DFT results

Calculations on one Xe atom in GeS2 glass (saddle point at a single cell's diffusion bottleneck, whose center is 1.48 Å from the closest atom of the guest-free glass, closest contact d(Xe–S) = 3.29 Å) with r²SCAN+rVV10 (remark: a learned potential made the glass; the barrier is only a lower bound for its path; the top is approximate, as no saddle converged) yield a xenon partial charge from Bader analysis of 0.03 e, a largest atomic displacement u_max (glass atoms only) of 2.19 Å and a glass deformation energy E_def of 1.13 eV.